Simulation summary

compound, symmetry, functional, computed band gap Eg [eV]
TlPt2Ac, "P6_3/mmc, No. 194", r2SCAN, 0.00